[DLPNO-CCSD(T)/CBS//B3LYP-D4 plus ωB97M-V/SMD solvation] the aqueous cleavage of the Si-O bond of Si(SiH3)3-OH (a cluster model of silicon) by HF, 3 further explicit waters, etchant at 1 mol/L, associative path (remark: this method missed its lab check; in ωB97M-V/SMD it lies below a neighboring minimum, so is no barrier from that side): free energy at 25 °C of the transition state TS2 for Si–O cleavage with 2-fold H transfer relative to the reactants at infinite separation = 81.0 kJ/mol
[ωB97M-V/C-PCM//B3LYP-D4] Si–N bond-breaking step in wet etching of silicon nitride by aqueous HF in the presence of H3O⁺ (SiF-NH at one corner of a Si4(NH)6 cage cluster, H at the others), 3 further explicit waters, etchant at 1 mol/L, its parts already together, associative path (remark: this method missed its lab check; in ωB97M-V/SMD it lies below a neighboring minimum, so is no barrier from that side): free energy of the second transition state (Si–N bond breaking) relative to the isolated reactants at 25 °C = -98.8 kJ/mol